crystal, symmetry, system, theory, remark, result
HfSi, Cmcm, lattice parameters set to TiSi values, r2SCAN+SOC, -, average DOS within approximately ±0.2 eV of the Fermi level 0.208 states/eV per atom; ⟨vF⟩ 5.909 10⁵ m/s
CsAg2Bi, Pmmn, lattice parameters set to CsNa2Bi values, r²SCAN, -, mean nearest-neighbor separation 3.073 angstrom; average of the 6 shortest interatomic distances from the Ag site 3.032 angstrom
Ta2Ti3Ni, R-3m, -, MACE-MPA-0 (machine-learned potential), -, lowest zone-center optical phonon frequency (negative if imaginary) 56.74 cm⁻¹
Fe2Rh, Fd-3m, -, HSE, -, average DOS within approximately ±0.2 eV of the Fermi level 0.515 states/eV per atom; spin polarization ratio near the Fermi energy -60.15 %; maximum spin magnetic moment on a single atom 3.199 μ_B
SrNi2As2, I4/mmm, -, PET-OMat-S (machine-learned potential), -, lowest zone-center optical phonon frequency (negative if imaginary) -27.94 cm⁻¹
AlB2-type CrB2, P6/mmm, +1.5% shear strain between [1-100] and [11-20], DFT-LDA, -, magnetization M 0.00 μ_B/atom
Ga2AlP2As, P-3m1, -, PET-OMAD-S (machine-learned potential), -, lowest zone-center optical phonon frequency (negative if imaginary) 60.47 cm⁻¹
Ni2AuIn, P4/mmm, -, GGA-PBEsol, doubtful, ⟨vF⟩ 3.784 10⁵ m/s
Ca2CdZnSe4, R3m, -, HSE, -, average volume per atom 30.6 Å^3/atom
CoAuCu, P3m1, -, HSE, -, magnetization M 0.67 μ_B/atom
Rb2Li2ThO4, C2/m, -, rMS-RPBEl, -, ΔHf -2.15 eV/atom
Ta2V4C3, P3m1, -, GGA-PBEsol, -, "stiffness matrix element C44 83.45 GPa; VRH Poisson's ratio 0.288; speed of sound (longitudinal, polycrystalline) 6.504 km s⁻¹; S-wave velocity of the polycrystalline material 3.549 km s⁻¹; elastic Debye temperature θD 519.5 K"